BaBr2·H2O (Pnma): theory against experiment

Density: calculated: r2SCAN meta-GGA 4.1 g/cm³ | measured: 4.18 g/cm³
Formation energy: calculated: r2SCAN meta-GGA -1.819 eV/atom | measured: -255.3 kcal/mol for BaBr2(H2O), or -1.845 eV/atom (formation enthalpy, 298 K); -1067 kJ/mol for BaBr2(H2O), or -1.843 eV/atom (formation enthalpy, 298.15 K); -254.9 kcal/mol for BaBr2(H2O), or -1.842 eV/atom (formation enthalpy, 298 K)